ScIn₃AlN₅ (Imm2), under biaxial strain of +1% in the (001) plane
functional: MACE-MPA-0 (machine-learned potential)
volume: 14.6 A^3/atom

Nb₇Pb (I4/mmm)
functional: MS2
DOS within ~0.2 eV of EF: 1.201 states/eV per atom

CrSiO₃ (Pmma)
functional: r²SCAN+rVV10
remark: not the ground state
net spin moment: 0.80 μB per atom

HfNi2Ru4Zn (Amm2)
functional: HSEsol
calculated E_gap: 0.00 eV